r2SCAN+rVV10//rev-vdW-DF2 predicts that NiCl2(ads) → NiCl(ads) + Cl(ads) over Cl-precovered (7.5 per nm²) Al/Ni-terminated NiAl(110) (0.94 nm² cell) (remark: the same calculation in rev-vdW-DF2 missed its lab check on clean surfaces' barriers; an adsorbed state may be short-lived; the saddle has no imaginary mode on a rigid slab; the layer rearranges into a higher form than its reference, and a lower one may exist) has an activation energy (E_a) relative to the adsorbed reactant state of 0.44 eV.

r2SCAN+rVV10//rev-vdW-DF2 gives the dissociation of NH2* into NH* and H* on the Si-terminated HfSi(210) surface (lattice parameters b < c < a) (remark: the same calculation in rev-vdW-DF2 missed its lab check) an activation energy (E_a) relative to the adsorbed reactant state of 1.03 eV.